* ZrTiSi (space group I4/mmm): OFR2 (remark: doubtful: it includes the strain energy of another functional's geometry) E$_f$ -0.8 eV per atom
* R-phase bismuth ferrite, manganese dopant on an iron site (Mn$_\text{Fe}$), sublattice concentration 1/6: B3LYP theoretical widest gap in the density of states around E$_F$ 2.599 eV, theoretical highest occupied to lowest unoccupied eigenvalue gap 2.599 eV, net spin magnetic moment per cell 1 μ_B, maximum atom-resolved spin moment 4.050 μ_B
* MgZn$_3$Te$_4$, (11$\bar{2}$0) thin film, around 11 angstroms thick, outermost tellurium swapped out for sulfur: HISS electron affinity χ 2.9 eV
* Ba$_2$Au$_4$In$_3$Sb (space group P$\bar{4}$m2), neutral vacancy on the barium sublattice (V$_\text{Ba}$), vs. pure elements, 30 atoms/cell: rMS-RPBEl (remark: doubtful: it includes the strain energy of another functional's geometry) formation enthalpy 3.1 eV